Simulation summary

DFT (PBEsol) run on Na3Li2Cl5 (C2/m) finished: electron effective mass = 0.42 m_e
LDA (VWN) run on SbAlSe₂Te (R3m) (remark: doubtful: the gap is so narrow that the bands may be inverted) finished: electron effective mass = 0.22 m_e